| Compound | Space group | System | Theory | Remark | Density of states within about 0.4 eV of the Fermi energy [states/eV per atom] |
|---|---|---|---|---|---|
| ZrMoS4 | P-6m2, #187 | neutral S-on-Mo antisite defect, 24-atom cell | LDA | doubtful: the average over energy may be far from the value at the Fermi level itself, and can even change the other way | 0.344 |
| Ti3Ta3Al2C4 | P3m1, #156 | Ga incorporated on the Al sublattice (next to 6 Al and 6 Ta), 1 in 8 | SCAN | - | 0.302 |